| crystal | space group | system | method | remark | ⁷³Ge Fermi contact hyperfine interaction [MHz] | ⁷³Ge axial hyperfine parameter b (defined by A∥ = a + 2b) [MHz] |
|---|---|---|---|---|---|---|
| zincblende Si0.5Ge0.5 | F-43m, #216 | vacancy–H defect pair (Va_Si–H_i), an ordered alloy, charge -2, spin 1/2, about Cs symmetry, nucleus: Ge with 3 Si at 2.41 to 2.47 Å and 1 H at 2.69 Å, with the most spin, mean of 2 alike | PBEsol on HSE06 geometries | the isotropic part lacks core polarization | -147 | -5.87 |
| α-quartz GeO2 | P3_121, #152 | vacant Ge site (Va_Ge), charge -3, spin 1/2, about C1 symmetry, nucleus: Ge with 4 O at 1.73 to 1.74 Å, 4.46 Å from the atom with the most spin | r2SCAN on HSE06 geometries | this charge is never the stable one; the isotropic part lacks core polarization | 1.13 | 0.04 |